First-principles data

Ta7W5 [Cmmm], neutral Ta vacancy (next to 7 Ta and 7 W), 24-atom cell, W-rich by HSE06 (remark: doubtful: it includes the strain energy of another functional's geometry) → formation energy 4.5 eV
MgCd2ZnTe4 [Pmm2], neutral Mg vacancy, 32-atom cell, from the pure elements by PBEsol → formation energy 3.4 eV
Pd3Te8 [R-3], neutral Pd_Te defect (4-fold site), 33-atom supercell, Pd-rich conditions by optPBE-vdW (remark: doubtful: it includes the strain energy of another functional's geometry) → formation energy 0.5 eV
Ga3Zn7 [P-1], neutral V_Zn defect (site 3 of 4), 30-atom supercell, Ga-rich conditions by PET-MAD-S 1.6 (machine-learned potential) → formation energy 0.1 eV
AlFeO4 [I41md], neutral V_O defect (next to 2 Al and 1 Fe), 36-atom simulation cell, with respect to the elemental phases by HSE06 (remark: not the ground state; doubtful: it includes the strain energy of another functional's geometry) → formation energy 0.0 eV
Nb2O8TiZn [P2], neutral V_O defect (site 3 of 4), 24-atom simulation cell, with respect to the elemental phases by MACE-MPA-0 (machine-learned potential) → formation energy 5.2 eV
In6S2Se3 [C2/m], neutral V_S defect, 33-atom simulation cell, with respect to the elemental phases by HSE06 (remark: doubtful: it includes the strain energy of another functional's geometry) → formation energy 1.5 eV
Au3HfNaTe4 [P-43m], neutral V_Au defect, 36-atom simulation cell, with respect to the elemental phases by r2SCAN → formation energy 0.6 eV